First-principles data

VMoPt14 [P4/mmm], neutral missing Pt atom (site 1 of 5), 32-atom cell | r2SCAN | mean outward NN displacement Δr around the defect -0.042 Å | largest atomic shift in the host crystal 0.064 Å
Cd2HgZnTe4 [R3m], Al substituting for Hg, 1 in 4 | HSE06 (remark: doubtful) | ΔE_sub 0.4 eV
Ga2AlB2P5 [Cm], (010)-oriented surface, 3.5 Å film | HISS | electron affinity χ 3.7 eV
V2W3C2N3 [P3m1], B atom occupying a N lattice site (next to 6 W), 1 in 12 | r2SCAN | DOS near EF (about ±0.4 eV) 0.190 states/eV per atom
Li2Pb2S3 [C2/m] | HSE06 | VRH shear modulus G 19.23 GPa | E_VRH 46.81 GPa | νH 0.217 | speed of sound (longitudinal, polycrystalline) 3.152 km/s | shear sound speed (polycrystalline) 1.894 km/s | Debye temperature (elastic) 218.6 K
Y2ScRh3, (010)-oriented film, about 14 Å thick ({110} on the underlying cubic axes), with Ir for the outermost Rh | PBEsol | average nearest-neighbor distance 2.778 Å | geometric thickness (center to center of the outermost atoms) 11.84 Å | dNN between a substituted site and the rest of the film 2.610 Å
SnNi2SeS2 [C2/m] | r2SCAN | speed of sound (longitudinal, polycrystalline) 3.895 km/s | shear sound speed (polycrystalline) 2.125 km/s | Debye temperature (elastic) 269.9 K
MoGaO3 [C2/c] | r2SCAN+D3(BJ)-ATM (remark: not the ground state) | net magnetization 0.6 μ_B/atom
Co8Ge [I4/mmm] | PBEsol+DMFT | maximum long-time d-shell magnetic moment in the paramagnetic phase 0.745 Bohr magnetons | maximum instantaneous local moment of a d shell 1.591 Bohr magnetons
NbSe5 [Cmcm] | r2SCAN+D3(BJ) | a 3.518 Å | cell parameter along the b axis 13.53 Å | c lattice constant 12.49 Å | mass density 5.449 g cm⁻³ | average nearest-neighbor distance 2.510 Å | average interlayer spacing 6.766 Å
RbBrF6 [R-3m], (11-20)-oriented surface, 3.9 Å film | PBEsol | electron affinity χ 4.6 eV
Al6PAs4Sb [Pm], Te atom occupying a Sb lattice site, 1 in 4 | MACE-MPA-0 (machine-learned potential) | ΔE_sub -0.6 eV
In2GaAl2Sb5 [I-4m2], (100) surface, 4.5 Å film | HSEsol | valence band maximum below the vacuum level 5.2 eV
stannite Cu2ZnGeS4 [I-42m], Ir substituting for Cu, 1 in 8 | PBEsol | ΔE_sub 2.5 eV
Mg4HfAg5 [P4/mmm] | PBEsol | average volume per atom 18 Å³/atom
Ta4Pt5Zn [P4/mmm] | PET-OMat-S (machine-learned potential) | average volume per atom 16 Å³/atom